{"compound": "monoclinic HfO2", "space_group": "P21/c", "system": "Nb on Hf's site next to interstitial N, charge -1, spin 1/2, about C1 symmetry, nucleus: Hf with 7 O at 2.05 to 2.24 Å, 4.09 Å from the atom with the most spin", "method": "HSE06 hybrid DFT", "remark": "hardly checked against measurements for such a metal; this charge is never the stable one; the isotropic part lacks core polarization", "isotropic hyperfine coupling constant of ¹⁷⁷Hf [MHz]": 5.74, "¹⁷⁷Hf dipolar HFC A_dip (A∥ = A_iso + 2A_dip) [MHz]": 0.54}